Computed values

1. SrCaO₂ [R3̄m, No. 166]: r²SCAN E_form -3.1 eV per atom
2. Cd₂ZnO₃ [Imm2, No. 44]: r²SCAN E_form -1.3 eV per atom
3. inverse spinel nickel(II) aluminate [P4₁22, No. 91]: r2SCAN+U E_form -2.8 eV per atom [measured: NiAl2O4 (Fd-3m): formation enthalpy = -459.25 kcal/mol (298 K)]
4. Ba3SrSn4O12 [Pmmm]: r²SCAN E_form -2.5 eV per atom